Computed values

[r2SCAN] YbYGe2O7 (C2): magnetization M = 0.1 μB/atom